Calculations on MnRb₂I₄ [No. 139] (biaxially strained by -2.25% in the (001) plane) with HSE06 yield a volume of 43.0 Å³ per atom.
With PBEsol0, we obtain for AlInMgO₄ [No. 160] (+2% strain applied along the [0001] axis) a calculated smallest direct gap of 5.074 eV.